DFT results

Formula; Symmetry; System; Functional; Remark; Result
Ge₂ZrSnO₆; P4/mmm, No. 123; -; DFT-r2SCAN; doubtful; reciprocal of the direction-averaged inverse hole effective mass 1.516 m_0
RbKO8Br2; R3m; -; PBEsol+D3(BJ); doubtful: it includes the strain energy of another functional's geometry; formation energy -0.4 eV/atom
In₂GaSe₃; C2/m, No. 12; -; PET-OMat-S+D3(BJ) (machine-learned potential); without LO-TO splitting; top zone-centre optical mode 242 1/cm
RuGa; P4/mmm, No. 123; P = 3 GPa; DFT-PBE; -; "N(E) within ~0.2 eV of EF 0.922 states/eV per atom; average electron speed at the Fermi level 4.661 10⁵ m/s"
Tl₂OsCl₃Br₃; Fmm2, No. 42; -; DFT-PBEsol; -; formation energy -0.7 eV/atom
SnTi₂CGe₂; P3m1, No. 156; -; rev-vdW-DF2; -; volume 19 Å^3/atom
2H-CuAlO2; P63/mmc; at 12 GPa; DFT-PBE; -; computed minimum vertical band gap 2.439 eV
Bi₂Ga₂SeS₃Te₂; -; ultrathin sheet; DFT-PBE; -; "avg. NN distance rNN 2.531 angstrom; thickness t measured between outermost atomic centres 8.069 angstrom; cell parameter a 3.942 angstrom; b-axis lattice constant 6.607 angstrom; ⟨dNN⟩ (Ga site, 3-fold coordination) 2.436 angstrom"
CuAu-ordered GaAlN2; P-4m2; -; HSE03; -; computed band gap 4.1 eV
TaNbW2Se8; P-6m2; -1.5% uniaxial strain along [11-20], other dimensions held; r2SCAN+D3(BJ); -; "avg. NN distance rNN 2.553 angstrom; shortest Se nearest-neighbour distance 2.536 angstrom; distance from selenium to the furthest atom in its first coordination sphere 2.578 angstrom"
Ca2CdZn2O5; R3m; -; MACE-MPA-0 (machine-learned potential); -; incompressibility 87 GPa
LaAgO₂; R3̄m, No. 166; using the LuAgO₂ cell parameters; DFT-PBE; -; computed minimum vertical band gap 2.618 eV
CdAl₂O₄; I4̄, No. 82; P = 4 GPa; DFT-r2SCAN; doubtful; reciprocal of the direction-averaged inverse hole effective mass 3.859 m_0
Cd₂HgS₂Se; P3m1, No. 156; -; PET-OMAD-S (machine-learned potential); -; "C44 11.66 GPa; Poisson's ratio (Voigt–Reuss–Hill average) 0.383; longitudinal acoustic velocity (polycrystalline average) 3.519 km/s; transverse sound velocity vt of the polycrystalline aggregate 1.533 km/s; Debye temperature from elastic constants 173.9 K"
Al₅P₂As₃; Imm2, No. 44; -; r2SCAN+D3(BJ); doubtful; electron effective mass 0.33 m_0
NaAgHgO₂; I4mm, No. 107; P = 2.5 GPa; DFT-PBE; -; N(E) within ~0.2 eV of EF 0.116 states/eV per atom